compound	system	method	N-F bond distance at the defect site [Å]
α-quartz silica	pair made of the F interstitial and N substituting for O (F(i)–N(O)), charge state 0, C1 symmetry	HSE06 at r²SCAN's lattice	1.411